First-principles data

| Crystal | Space group | lab value | Method | ΔEf [eV atom⁻¹] |
|---|---|---|---|---|
| MoP2 | C2/m | - | PBE | -0.5 |
| ZnLa2BaS5 | I4/mcm | - | r2SCAN | -2.2 |
| MoAl3O6 | Pna21 | - | r2SCAN+U | -3.0 |
| IrNiCs2O6 | P-3m1 | - | r2SCAN | -1.2 |
| Ag2RuSbO6 | C2 | - | r2SCAN | -1.0 |
| Hg2YNaS4 | C2/m | - | r2SCAN | -1.1 |
| Co2MnTaAs2 | P-4m2 | - | PBE | -0.3 |
| CuSrGe3 | I4mm | - | r2SCAN | -0.3 |
| La2InS4Cl | Pbam | - | r2SCAN+rVV10 | -2.1 |
| monoclinic CuF2 | - | formation enthalpy -543 kJ/mol (298 K) | PBEsol | -1.5 |
| VO | Amm2 | VO (Fm-3m): formation enthalpy -432 kJ/mol, or -2.239 eV/atom (298 K) | r2SCAN+U+rVV10 | -2.1 |
| Hf3NiCu2Al3 | P-62m | - | r2SCAN | -0.5 |
| ReAu2Cl6 | Fm-3m | - | r2SCAN | -0.3 |
| TiS2 | P21/m | TiS2 (hexagonal, P-3m1): formation enthalpy -407.1 kJ/mol (298 K) | PBE | -1.2 |
| ZnAu2Lu | R-3m | - | r2SCAN | -0.7 |
| AgRb2As | Cmcm | - | r2SCAN+rVV10 | -0.5 |
| ThBi2O4Se | P4/mmm | - | r2SCAN+rVV10 | -2.3 |
| PdLiKS2 | C2/m | - | r2SCAN+rVV10 | -1.0 |
| ReCoCa2O6 | P21/c | - | PBE | -2.1 |
| VCu3O4 | I-42m | - | r2SCAN+rVV10 | -1.4 |
| Zr2CCl2 | R-3m | - | r2SCAN+rVV10 | -1.7 |
| Bi2AgNaS4 | Imma | - | r2SCAN | -0.6 |
| LiNa2SiH7 | C2/m | - | r2SCAN | -0.2 |
| U4Rb3O12 | P4mm | - | r2SCAN+U | -3.1 |
| Ta10O7 | I4/mmm | - | PBE | -1.6 |
| ZnCu3O4 | Pc | - | r2SCAN | -0.9 |
| CuSr3Li2P3 | P-62m | - | r2SCAN+rVV10 | -1.0 |
| CoFeVO4 | Pm | - | r2SCAN+U | -1.9 |
| ZnPd3Y2Si2 | P21 | - | r2SCAN | -0.9 |
| C2HO2NS2 | P21/c | - | r2SCAN+D4 | -0.5 |
| VLaBa2O6 | Cmc21 | - | r2SCAN | -3.2 |
| Ga2BaGe2O8 | P21/c | - | r2SCAN+rVV10 | -2.2 |